DFT results

1. Hf₃₆O [P3̄m1], NSP calculation: r2SCAN volume per atom 22 Å³ per atom
2. CaNb₃O₆ [Immm]: r2SCAN+rVV10 modulus of elasticity in shear 97 GPa, Young's modulus E 248 GPa
3. La4TeS3 [P63/mmc], (10-12) surface: r2SCAN vacuum work function 2.8 eV
4. HfTe3 [P21/m]: RPA on RPBE's orbitals, for r2SCAN+D4's lowest face RPA surface energy 0.16 J m⁻²